First-principles data

| Formula | Symmetry | Method | Calculated smallest direct gap [eV] |
|---|---|---|---|
| anhydrite (calcium sulphate) | - | HSE06@PBE | 8.633 |
| In2CS | P3m1, trigonal | HSE03 | 0.318 |